Computed values

According to PBEsol0, BaSr4N2Se2 (C2/m) has a bulk elastic modulus of 49 GPa.